an N dangling bond (backed by two Si and one Ga) with added H near the interface of Si3N4 on the polar faces of GaN, 1.4 Å into the amorphous Si3N4 from interface 1, the Ga face, (0001), of GaN against Si3N4 by HISS (remark: one site in one model; shallow levels aren't counted; a lower structure may be missing) => q (E_VBM ≤ E_F ≤ E_CBM, GaN) 0.00 e
N dangling bond (backed by three Ga) with added H near the interface of SiO2 on the polar faces of GaN, in the GaN, 1.1 Å away from interface 2 with SiO2, nitrogen face (000-1) by HISS (remark: one site in one model; shallow levels aren't counted; a lower structure may be missing) => q (E_VBM ≤ E_F ≤ E_CBM, GaN) 0.00 e
N dangling bond (backed by three Ga) with added H near the interface of Al2O3 on GaN(0001), in the GaN, 1.3 Å away from interface 2 with Al2O3, nitrogen face (000-1) by HISS (remark: one site in one model; shallow levels aren't counted; a lower structure may be missing) => q (E_VBM ≤ E_F ≤ E_CBM, GaN) 0.00 e
single nitrogen vacancy near the interface of fully strained Al0.5Ga0.5N on (0001)-oriented GaN, 1.0 Å inside Al0.5Ga0.5N, measured from interface 1 with the Ga-polar (0001) face of GaN, bonded to 1 Al and 3 Ga by r²SCAN (remark: one site in one model; shallow levels aren't counted) => q (E_VBM ≤ E_F ≤ E_CBM, GaN) 1 e